First-principles data

1. an O vacancy with added 2 H near the interface of amorphous Al2O3 on amorphous SiO2, 2.6 Å into the amorphous Al2O3 from interface 1: DFT (r2SCAN) (remark: one site in one model; a metastable level in HSE06; the passivant doesn't stay bonded at the defect; the same calculation in HSE06 missed its lab check) transition level above valence band of amorphous Al2O3 (+1/0) 0.96 eV
2. zinc-blende SiGe (F-43m), P on Si's site next to a vacancy of Si, an ordered alloy, in its lowest form at each charge: HSEsol (remark: the spin is unsure; not checked against measurements) lowest principal value of the elastic dipole (positive if it expands the crystal) (charge 0) -20.9 eV, middle principal value of the elastic dipole (positive if it expands the crystal) (charge 0) -9.0 eV, highest principal value of the elastic dipole (positive if it expands the crystal) (charge 0) -2.3 eV
3. amorphous gallium zinc oxide with an atomic Ga:Zn ratio of 1:2, O atom (neighbours Zn at 1.95 Å (which has 3 O), Zn at 1.96 Å (4 O), Zn at 1.98 Å (5 O), Zn at 1.99 Å (4 O); 2.65 Å from the defect) at an O vacancy (charge 0; the missing O was bonded to 1 Ga and 3 Zn; nearest metals Zn at 1.4 Å, Ga at 1.7 Å, Zn at 1.9 Å, Zn at 2.4 Å and Zn at 3.4 Å): LAK with a full core hole on r2SCAN geometries (remark: such values missed their lab check; a learned potential made the glass) shift of the onset of the O K-edge absorption (relative to the same atom without the defect) -0.16 eV, shift of the centroid of the O K-edge absorption (relative to the same atom without the defect) -0.01 eV
4. c-In₂O₃, Al-Zr pair (AlIn–ZrIn), charge +1, on the In site with 6 O at 2.18 Å and the In site with 6 O at 2.13 to 2.23 Å, atom: Al with 6 O at 1.96 to 2.03 Å, part of the defect: DFT (r2SCAN) Bader charge of Al (ground state) 2.52 e